Calculated properties

- monoclinic Pd-Sn compound Pd7Sn3 [C2/m, monoclinic], +3% biaxial strain in the (001) plane: optB86b-vdW computed band gap 0.00 eV
- triclinic C6H2B2Cl2Se4 [P-1, triclinic]: DD-r2SCANH computed band gap 5.06 eV
- C3H5F5NNb [Pna21]: r2SCAN+D3(BJ) computed band gap 5.14 eV
- rhombohedral Ac2SeH4 [R-3m, rhombohedral]: PBEsol computed band gap 2.43 eV